(001) tetragonal TaPt₂ surface (I4/mmm, #139), 4.2 Å film
functional: DFT (LDA)
surface energy γ: 2.9 J/m2